First-principles data

According to DFT (PBEsol), Mg3Zn2CdSe3Te3 [Cm] has a calculated band gap of 1.36 eV.

At the DFT (r2SCAN) level, B2 SnTe shows a calculated band gap of 0.00 eV. Experiment gives SnTe (phase not stated) a band gap of 0.3 eV (8e+20 carriers per cm³, 4.2 K, p-type, tunnelling).

At the hybrid DFT (HSE06) level, ZrTiSi4 [P-1] ([100]–[010] shear strain: +1.5%) shows a calculated band gap of 0.00 eV.

At the HSE12 level, Ni5GaP [P4/mmm] (biaxially strained by -0.8% in the (100) plane) shows a calculated band gap of 0.00 eV.

At the v2-sregTM level, V2GaB [P63/mmc] shows a calculated band gap of 0.00 eV.

At the hybrid DFT (HSE06) level, Be3Zn3S4Te2 [P3m1] (biaxially strained by -1.5% in the (0001) plane) shows a calculated band gap of 2.33 eV.

According to DFT (PBEsol), V3Ta5 [P4/mmm] has a calculated band gap of 0.00 eV.

According to AK13, Cs2NaNF6 [Fm-3m] has a calculated band gap of 3.38 eV.